Simulation summary

formula  space group  system  theory  remark  total magnetic moment per atom [μ_B/atom]
CoFeSi  Pnma, No. 62  -  DFT-PBE  -  0.79
CoPdGe  P63/mmc, No. 194  -  DFT-PBEsol  not the ground state; doubtful  0.33
2H-NiAgO2  P63/mmc, No. 194  -  DFT (LDA)  -  0.17
MoLa2N2O2  P-6m2, No. 187  under 3 GPa  DFT-PBEsol  -  0.13
BiFeZn2O6  Cmc21, No. 36  -  DFT (r2SCAN)  -  0.48
CrN  I4/mmm  -  DFT (r2SCAN)  -  0.00
Fe7CuC2  P4/mmm, No. 123  under biaxial strain of -1.5% in the (001) plane  DFT-PBEsol  -  1.33
Co3Nb3Ge2Si  P-62m, No. 189  under biaxial strain of -3% in the (10-10) plane  DFT (r2SCAN)  -  0.25